At the DFT (PBEsol) level, Al1 Cu1 Pd2 [Fm-3m, #225] shows an energy of formation of -0.63 eV/atom.

According to r2SCAN+D3(BJ), In2S2Se [R-3m] has an energy of formation of -0.75 eV/atom.

At the r2SCAN+SOC level, Ag1 Au1 In4 [Ama2, #40] (remark: doubtful: it includes the strain energy of another functional's geometry) shows an energy of formation of -0.08 eV/atom.

According to TM, Nb1 S5 W1 [P21/m, #11] (remark: doubtful: it includes the strain energy of another functional's geometry) has an energy of formation of -0.87 eV/atom.